{"formula": "Ti2Al3", "sg": "No. 83", "case": "Al-site Ge (next to 6 Al and 6 Ti), on 1 of 24 sublattice sites", "xc": "r2SCAN meta-GGA", "unit-cell parameter a [angstrom]": 6.286, "c [angstrom]": 4.014, "average distance from the dopant site to its 12 nearest neighbors [angstrom]": 2.825, "lattice volume change on a per-atom basis [%]": -0.220}
{"formula": "CaRh2GaSi", "sg": "P4/nmm", "case": "(100) surface, 4.1 Å film", "xc": "HISS", "computed bandgap energy [eV]": 0.0}
{"formula": "RbGeF2Cl", "sg": "P21/m", "case": "(010) surface, 9.0 Å film", "xc": "HSE06 hybrid DFT", "E_surf [J/m²]": 0.1}
{"formula": "La2HfZrO7", "sg": "Imma", "case": "neutral Hf vacancy, 44-atom cell", "xc": "r2SCAN meta-GGA", "net magnetic moment of the simulation cell (spin only) [Bohr magnetons]": 4, "max. atomic spin moment ms [Bohr magnetons]": 0.699}
{"formula": "Sr4Zn", "sg": "No. 221", "case": "neutral Zn vacancy defect, 35-atom host supercell", "xc": "DFT (PBEsol)", "density of electronic states g(E) within roughly 0.4 eV on either side of the Fermi level [states/eV per atom]": 1.373}
{"formula": "IrCo3Te8", "sg": "No. 12", "xc": "r2SCAN+rVV10", "density of electronic states g(E) within roughly 0.4 eV on either side of the Fermi level [states/eV per atom]": 0.518}
{"formula": "KVS2O8", "sg": "C2/m", "case": "neutral O vacancy (site 1 of 3), 36-atom cell, from the pure elements", "xc": "r2SCAN meta-GGA", "E_f [eV]": 3.0}
{"formula": "Au4Ag5(110) slab", "sg": "No. 139", "case": "t_film = 12.2 Å", "xc": "DFT (PBEsol)", "work function φ [eV]": 4.8}
{"formula": "SrPtWO6(11-20) slab", "sg": "No. 149", "case": "t_film = 7.9 Å", "xc": "DFT (PBEsol)", "remark": "doubtful: a missing or small moment may come from starting with too little spin, or none", "computed bandgap energy [eV]": 0.0}
{"formula": "TiNb2Mo", "sg": "No. 225", "xc": "PET-OMAD-S (machine-learned potential)", "volume per atom [Å^3/atom]": 16}
{"formula": "Zr6BiSb", "sg": "No. 200", "xc": "SOGGA", "density of electronic states g(E) within roughly 0.4 eV on either side of the Fermi level [states/eV per atom]": 1.342}
{"formula": "Ga2S2Te(010) slab", "sg": "No. 9", "case": "t_film = 13.9 Å", "xc": "DFT (PBEsol)", "ionization potential [eV]": 5.5}
{"formula": "Ti6CO2", "sg": "No. 162", "xc": "r2SCAN meta-GGA", "unit-cell parameter a [angstrom]": 5.192, "c [angstrom]": 4.792}
{"formula": "Al2Ge2O7", "sg": "No. 11", "case": "Ge-site In (site 1 of 2), on 1 of 8 sublattice sites", "xc": "DFT (PBEsol)", "energy of substitution [eV]": 2.7}
{"formula": "RhCo(110) slab", "sg": "No. 141", "case": "t_film = 10.2 Å", "xc": "BLYP", "density of electronic states g(E) within roughly 0.2 eV on either side of the Fermi level [states/eV per atom]": 1.753, "spin polarization near EF [%]": -12.32, "max. atomic spin moment ms [Bohr magnetons]": 1.893}
{"formula": "RbMg4Sb3", "sg": "No. 123", "case": "neutral Rb vacancy defect, 32-atom host supercell", "xc": "HSE06 hybrid DFT", "computed maximum bandgap in the neighbourhood of the Fermi energy [eV]": 1.378, "computed E_gap (HOMO-LUMO) [eV]": 0.000}
{"formula": "CsKS", "sg": "P4/nmm", "case": "neutral K vacancy, 24-atom cell", "xc": "r2SCAN meta-GGA", "computed maximum bandgap in the neighbourhood of the Fermi energy [eV]": 2.902, "computed E_gap (HOMO-LUMO) [eV]": 0.000}
{"formula": "La2In(001) slab", "sg": "No. 62", "case": "t_film = 19.5 Å", "xc": "DFT (PBEsol)", "average nearest-neighbor distance [angstrom]": 3.234, "geometric slab thickness excluding atomic radii [angstrom]": 17.86, "shortest interatomic distance d_min [angstrom]": 3.098}
{"formula": "Sc2Ni2Zn(010) slab", "sg": "No. 71", "case": "t_film = 7.7 Å", "xc": "r2SCAN+rVV10", "E_surf [J/m²]": 2.1}
{"formula": "RbLiO", "sg": "No. 62", "xc": "HISS", "computed maximum bandgap in the neighbourhood of the Fermi energy [eV]": 4.542, "computed E_gap (HOMO-LUMO) [eV]": 4.542}
{"formula": "RbLiZnTe2", "sg": "No. 119", "xc": "HSE06 hybrid DFT", "remark": "doubtful", "mh* (harmonic average over directions) [m₀]": 0.504}
{"formula": "Bi3SbSTe5", "sg": "No. 8", "case": "neutral Bi vacancy defect (site 2 of 3), 30-atom cell, μi = μi(pure element)", "xc": "rVV10", "E_f [eV]": 2.5}
{"formula": "NaBeSb(11-20) slab", "sg": "No. 194", "case": "t_film = 4.1 Å", "xc": "r2SCAN meta-GGA", "conduction band minimum below the vacuum level [eV]": 2.6}
{"formula": "Na4UO5(001) slab", "sg": "No. 87", "case": "t_film = 4.6 Å", "xc": "PBEsol+U", "conduction band minimum below the vacuum level [eV]": 1.4}
{"formula": "Pt5S4Se3Te3", "sg": "No. 1", "case": "neutral Se vacancy defect (site 1 of 3), 30-atom host supercell", "xc": "HSE06+D3(BJ)", "density of electronic states g(E) within roughly 0.4 eV on either side of the Fermi level [states/eV per atom]": 0.175}
{"formula": "Ba3Pd3Ga2SiGe6", "sg": "No. 42", "xc": "DFT (PBEsol)", "ΔEf [eV atom⁻¹]": -0.6}
{"formula": "MgIr4", "sg": "I4/m", "case": "(110) surface, 12.9 Å film", "xc": "DFT (PBEsol)", "density of electronic states g(E) within roughly 0.2 eV on either side of the Fermi level [states/eV per atom]": 0.838}
{"formula": "AsSeCl", "sg": "No. 11", "xc": "MACE-MPA-0+D3(BJ) (machine-learned potential)", "remark": "without LO-TO splitting", "top zone-centre optical mode [cm⁻¹]": 269}
{"formula": "InBi", "case": "(010) film, about 8 Å thick (on the ordered crystal's own axes), with Ga for the outermost In", "xc": "TASK", "computed bandgap energy [eV]": 0.0}
{"formula": "Ge2BiTaO6", "sg": "No. 1", "xc": "rev-vdW-DF2", "remark": "doubtful: the cells may differ in a second way, such as a distortion that only some of them made, so their differences needn't come from the stated change", "computed bandgap energy [eV]": 2.2}
{"formula": "KNaGe2As2(11-20) slab", "sg": "No. 156", "case": "t_film = 7.6 Å", "xc": "LAK", "ionization potential [eV]": 3.2}
{"formula": "Hf4ZnInN2", "sg": "No. 187", "xc": "r2SCAN+SOC", "density of electronic states g(E) within roughly 0.4 eV on either side of the Fermi level [states/eV per atom]": 0.306}